First-principles data

PBE0-D3(BJ)/SMD//B3LYP-D4 with no outer waters predicts that the aqueous conversion of [Mn(C2H6O7P2)(H2O)4] (octahedral, sextet, ligand bound by 2 phosphoryl O, protonated at alcohol O and phosphoryl O ×2) to [Mn(C2H6O7P2)(H2O)5] (octahedral, sextet, ligand bound by 1 phosphoryl O, protonated at alcohol O and phosphoryl O ×2) (balanced by liquid water; ligand, in any protonation state: 1-hydroxyethane-1,1-diphosphonate) (remark: not checked against measurements) has a standard Gibbs energy change at 25 °C of 18.7 kJ/mol. ωB97M-V/SMD//B3LYP-D4 with no outer waters predicts that the aqueous conversion of [In(H2PO2)(H2O)5]²⁺ (octahedral, singlet, ligand bound by 1 O) to [In(H2PO2)(H2O)6]²⁺ (pentagonal bipyramidal, singlet, ligand bound by 1 O) (balanced by liquid water; ligand, in any protonation state: hypophosphite) (remark: not checked against measurements) has a standard Gibbs energy change at 25 °C of 21.0 kJ/mol. LC-ωPBE-D3(BJ)/SMD//B3LYP-D4 with no outer waters gives the aqueous conversion of [Ti(C6H4NO2)(OH)3(H2O)] (distorted octahedral, singlet, ligand bound by 1 carboxyl O and 1 ring N) to [Ti(C6H4NO2)(OH)3] (trigonal bipyramidal, singlet, ligand bound by 1 carboxyl O and 1 ring N) (balanced by liquid water; ligand, in any protonation state: picolinate) (remark: not checked against measurements) a standard Gibbs energy change at 25 °C of 2.1 kJ/mol. PBE0-D3(BJ)/SMD//B3LYP-D4 with no outer waters gives the aqueous conversion of [Cu(CHO2)(H2O)5]⁺ (octahedral, doublet, ligand bound by 1 carboxyl O) to [Cu(CHO2)(H2O)4]⁺ (square pyramidal, doublet, ligand bound by 1 carboxyl O) (balanced by liquid water; ligand, in any protonation state: formate) (remark: not checked against measurements) a standard Gibbs energy change at 25 °C of -3.3 kJ/mol. r2SCAN-D4/SMD//B3LYP-D4 with no outer waters gives the aqueous conversion of [CeCl(OH)(H2O)6]²⁺ (dodecahedral, singlet) to [CeCl(OH)(H2O)7]²⁺ (capped square antiprismatic, singlet) (balanced by liquid water) (remark: not checked against measurements) a standard Gibbs energy change at 25 °C of 13.0 kJ/mol. LC-ωPBE-D3(BJ)/SMD//B3LYP-D4 with no outer waters gives the aqueous conversion of [MoO2(C9H6NO)(OH)(H2O)] (distorted octahedral, singlet, ligand bound by 1 phenolic O and 1 ring N) to [MoO3(C9H7NO)] (tetrahedral, singlet, ligand bound by 1 phenolic O, protonated at ring N) (balanced by liquid water; ligand, in any protonation state: 8-hydroxyquinolinate) (remark: not checked against measurements) a standard Gibbs energy change at 25 °C of 14.5 kJ/mol. LC-ωPBE-D3(BJ)/SMD//B3LYP-D4 with no outer waters gives the aqueous conversion of [Cd(HPO4)(H2O)5] (distorted octahedral, singlet, ligand bound by 1 phosphoryl O, protonated at phosphoryl O) to [Cd(HPO4)(H2O)4] (trigonal bipyramidal, singlet, ligand bound by 1 phosphoryl O, protonated at phosphoryl O) (balanced by liquid water; ligand, in any protonation state: phosphate) (remark: not checked against measurements) a standard Gibbs energy change at 25 °C of -10.1 kJ/mol. r2SCAN-D4/SMD//B3LYP-D4 with no outer waters predicts that the aqueous conversion of [Ni(C7H3NO4)(H2O)3] (octahedral, triplet, ligand bound by 2 carboxyl O and 1 ring N) to [Ni(C7H3NO4)(H2O)4] (octahedral, triplet, ligand bound by 1 carboxyl O and 1 ring N) (balanced by liquid water; ligand, in any protonation state: dipicolinate) (remark: not checked against measurements) has a standard Gibbs energy change at 25 °C of 17.0 kJ/mol. ωB97M-V/SMD//B3LYP-D4 with 12 explicit outer waters and a learned potential's vibrations gives the aqueous conversion of [In(HPO4)(H2O)5]⁺ (octahedral, singlet, ligand bound by 1 phosphoryl O, protonated at phosphoryl O) to [In(HPO4)(H2O)6]⁺ (capped trigonal prismatic, singlet, ligand bound by 1 phosphoryl O, protonated at phosphoryl O) (balanced by liquid water; ligand, in any protonation state: phosphate) (remark: not checked against measurements; unsure by about 10 kJ/mol) a standard Gibbs energy change at 25 °C of 17.0 kJ/mol. ωB97M-V/SMD//B3LYP-D4 with no outer waters predicts that the aqueous conversion of [Ce(C3H2O4)(H2O)8]⁺ (tricapped trigonal prismatic, doublet, ligand bound by 1 carboxyl O) to [Ce(C3H2O4)(H2O)5]⁺ (capped trigonal prismatic, doublet, ligand bound by 2 carboxyl O) (balanced by liquid water; ligand, in any protonation state: malonate) (remark: not checked against measurements) has a standard Gibbs energy change at 25 °C of -7.0 kJ/mol. r2SCAN-D4/SMD//B3LYP-D4 with no outer waters gives the aqueous conversion of [Sc(HO2)3(H2O)3] (distorted dodecahedral, singlet, ligand bound by 3 O and 2 OH, protonated at O and coordinated O ×2) to [Sc(HO2)3(H2O)2] (pentagonal bipyramidal, singlet, ligand bound by 3 O and 2 OH, protonated at O and coordinated O ×2) (balanced by liquid water; ligand, in any protonation state: peroxide) (remark: not checked against measurements) a standard Gibbs energy change at 25 °C of 0.0 kJ/mol. ωB97M-V/SMD//B3LYP-D4 with 12 explicit outer waters and a learned potential's vibrations gives the aqueous conversion of [Si(C4H3O6)(OH)3]²⁻ (trigonal bipyramidal, singlet, ligand bound by 1 alcohol O and 1 carboxyl O, protonated at alcohol O) to [Si(C4H3O6)(OH)3]²⁻ (tetrahedral, singlet, ligand bound by 1 alcohol O, protonated at alcohol O) (ligand, in any protonation state: L-tartrate) (remark: not checked against measurements; unsure by about 10 kJ/mol) a standard Gibbs energy change at 25 °C of 32.0 kJ/mol. LC-ωPBE-D3(BJ)/SMD//B3LYP-D4 with no outer waters predicts that the aqueous conversion of [Cu(C3H2O4)2(H2O)]³⁻ (T-shaped, singlet, ligand bound by 2 carboxyl O) to [Cu(C3H2O4)2(H2O)]³⁻ (tetrahedral, singlet, ligand bound by 3 carboxyl O) (ligand, in any protonation state: malonate) (remark: not checked against measurements) has a standard Gibbs energy change at 25 °C of 3.4 kJ/mol. LC-ωPBE-D3(BJ)/SMD//B3LYP-D4 with no outer waters predicts that the aqueous conversion of [TiF(OH)4]⁻ (trigonal bipyramidal, singlet) to [TiOF(OH)2(H2O)]⁻ (trigonal bipyramidal, singlet) (balanced by liquid water) (remark: not checked against measurements) has a standard Gibbs energy change at 25 °C of 6.3 kJ/mol. ωB97M-V/SMD//B3LYP-D4 with no outer waters gives the aqueous conversion of [TiOF2(OH)2]²⁻ (distorted square pyramidal, singlet) to [TiF2(OH)4]²⁻ (octahedral, singlet) (balanced by liquid water) (remark: not checked against measurements) a standard Gibbs energy change at 25 °C of 18.8 kJ/mol. ωB97M-V/SMD//B3LYP-D4 with no outer waters gives the aqueous conversion of [Cd(NH2OH)(H2O)5]²⁺ (octahedral, singlet, ligand bound by 1 amine N, protonated at O on N) to [Cd(NH2OH)(H2O)6]²⁺ (pentagonal bipyramidal, singlet, ligand bound by 1 amine N, protonated at O on N) (balanced by liquid water; ligand, in any protonation state: hydroxylamine) (remark: not checked against measurements) a standard Gibbs energy change at 25 °C of 10.6 kJ/mol. PBE0-D3(BJ)/SMD//B3LYP-D4 with no outer waters gives the aqueous conversion of [Y(OH)2(H2O)5]⁺ (capped octahedral, singlet) to [Y(OH)2(H2O)6]⁺ (dodecahedral, singlet) (balanced by liquid water) (remark: not checked against measurements) a standard Gibbs energy change at 25 °C of 8.1 kJ/mol. PBE0-D3(BJ)/SMD//B3LYP-D4 with no outer waters gives the aqueous conversion of [Y(C2O4)(H2O)7]⁺ (tricapped trigonal prismatic, singlet, ligand bound by 2 carboxyl O) to [Y(C2O4)(H2O)5]⁺ (capped trigonal prismatic, singlet, ligand bound by 2 carboxyl O) (balanced by liquid water; ligand, in any protonation state: oxalate) (remark: not checked against measurements) a standard Gibbs energy change at 25 °C of -24.0 kJ/mol. r2SCAN-D4/SMD//B3LYP-D4 with no outer waters gives the aqueous conversion of [Zn(NCS)(H2O)5]⁺ (octahedral, singlet, ligand bound by 1 N) to [Zn(NCS)(H2O)3]⁺ (tetrahedral, singlet, ligand bound by 1 N) (balanced by liquid water; ligand, in any protonation state: thiocyanate) (remark: not checked against measurements) a standard Gibbs energy change at 25 °C of 17.1 kJ/mol. PBE0-D3(BJ)/SMD//B3LYP-D4 with no outer waters predicts that the aqueous conversion of [Cu(H2NSO3)(H2O)3] (roughly tetrahedral, singlet, ligand bound by 1 amide N) to [Cu(H2NSO3)(H2O)2] (T-shaped, singlet, ligand bound by 1 amide N) (balanced by liquid water; ligand, in any protonation state: sulfamate) (remark: not checked against measurements) has a standard Gibbs energy change at 25 °C of -5.6 kJ/mol. LC-ωPBE-D3(BJ)/SMD//B3LYP-D4 with no outer waters predicts that the aqueous conversion of [FeCl3(H2O)3] (distorted octahedral, sextet) to [FeCl3(H2O)] (tetrahedral, sextet) (balanced by liquid water) (remark: not checked against measurements) has a standard Gibbs energy change at 25 °C of -1.1 kJ/mol. PBE0-D3(BJ)/SMD//B3LYP-D4 with no outer waters predicts that the aqueous conversion of [RuO2F3(H2O)]⁻ (distorted octahedral, triplet) to [RuO2F3]⁻ (trigonal bipyramidal, singlet) (balanced by liquid water) (remark: not checked against measurements) has a standard Gibbs energy change at 25 °C of 11.1 kJ/mol. PBE0-D3(BJ)/SMD//B3LYP-D4 with no outer waters predicts that the aqueous conversion of [Sc(NO3)(H2O)5]²⁺ (pentagonal bipyramidal, singlet, ligand bound by 2 O) to [Sc(NO3)(H2O)7]²⁺ (square antiprismatic, singlet, ligand bound by 1 O) (balanced by liquid water; ligand, in any protonation state: nitrate) (remark: not checked against measurements) has a standard Gibbs energy change at 25 °C of 36.9 kJ/mol. ωB97M-V/SMD//B3LYP-D4 with no outer waters gives the aqueous conversion of [SbF(OH)2(H2O)] (seesaw, singlet) to [SbF(OH)2] (trigonal pyramidal, singlet) (balanced by liquid water) (remark: not checked against measurements) a standard Gibbs energy change at 25 °C of -7.7 kJ/mol. LC-ωPBE-D3(BJ)/SMD//B3LYP-D4 with no outer waters predicts that the aqueous conversion of [Pb(NO3)2(H2O)2] (roughly pentagonal pyramidal, singlet, ligand bound by 4 O) to [Pb(NO3)2(H2O)] (square pyramidal, singlet, ligand bound by 4 O) (balanced by liquid water; ligand, in any protonation state: nitrate) (remark: not checked against measurements; a structure keeps a stray imaginary mode) has a standard Gibbs energy change at 25 °C of -1.7 kJ/mol. PBE0-D3(BJ)/SMD//B3LYP-D4 with no outer waters predicts that the aqueous conversion of [Zn(SO4)(OH)(H2O)4]⁻ (octahedral, singlet, ligand bound by 1 sulfuryl O) to [Zn(SO4)(OH)(H2O)3]⁻ (trigonal bipyramidal, singlet, ligand bound by 1 sulfuryl O) (balanced by liquid water; ligand, in any protonation state: sulfate) (remark: not checked against measurements) has a standard Gibbs energy change at 25 °C of -13.8 kJ/mol. ωB97M-V/SMD//B3LYP-D4 with no outer waters predicts that the aqueous conversion of [Ba(OH)(H2O)7]⁺ (distorted dodecahedral, singlet) to [Ba(OH)(H2O)5]⁺ (octahedral, singlet) (balanced by liquid water) (remark: not checked against measurements) has a standard Gibbs energy change at 25 °C of 5.0 kJ/mol. LC-ωPBE-D3(BJ)/SMD//B3LYP-D4 with no outer waters gives the aqueous conversion of [Mn(C2H7NO)(H2O)4]²⁺ (octahedral, sextet, ligand bound by 1 alcohol OH and 1 amine N, protonated at coordinated alcohol O) to [Mn(C2H7NO)(H2O)3]²⁺ (trigonal bipyramidal, sextet, ligand bound by 1 alcohol OH and 1 amine N, protonated at coordinated alcohol O) (balanced by liquid water; ligand, in any protonation state: ethanolamine) (remark: not checked against measurements) a standard Gibbs energy change at 25 °C of 10.1 kJ/mol. LC-ωPBE-D3(BJ)/SMD//B3LYP-D4 with no outer waters gives the aqueous conversion of [MnF3(H2O)3] (octahedral, quintet) to [MnF3(H2O)2] (square pyramidal, quintet) (balanced by liquid water) (remark: not checked against measurements) a standard Gibbs energy change at 25 °C of 4.0 kJ/mol. PBE0-D3(BJ)/SMD//B3LYP-D4 with no outer waters gives the aqueous conversion of [VO2(C2H4O2)(H2O)3]⁺ (distorted octahedral, singlet, ligand bound by 1 carboxyl O, protonated at carboxyl O) to [VO2(C2H4O2)(H2O)2]⁺ (trigonal bipyramidal, singlet, ligand bound by 1 carboxyl O, protonated at carboxyl O) (balanced by liquid water; ligand, in any protonation state: acetate) (remark: not checked against measurements) a standard Gibbs energy change at 25 °C of 1.5 kJ/mol. ωB97M-V/SMD//B3LYP-D4 with no outer waters gives the aqueous conversion of [Cr(C2H6O7P2)(H2O)4]⁺ (octahedral, quartet, ligand bound by 2 phosphoryl O, protonated at alcohol O and phosphoryl O ×2) to [Cr(C2H6O7P2)(H2O)5]⁺ (octahedral, quartet, ligand bound by 1 phosphoryl O, protonated at alcohol O and phosphoryl O ×2) (balanced by liquid water; ligand, in any protonation state: 1-hydroxyethane-1,1-diphosphonate) (remark: not checked against measurements) a standard Gibbs energy change at 25 °C of 41.1 kJ/mol. LC-ωPBE-D3(BJ)/SMD//B3LYP-D4 with no outer waters predicts that the aqueous conversion of [Co(HO2)(H2O)5]⁺ (octahedral, quartet, ligand bound by 1 O, protonated at O) to [Co(HO2)(H2O)4]⁺ (trigonal bipyramidal, quartet, ligand bound by 1 O, protonated at O) (balanced by liquid water; ligand, in any protonation state: peroxide) (remark: not checked against measurements) has a standard Gibbs energy change at 25 °C of 3.0 kJ/mol.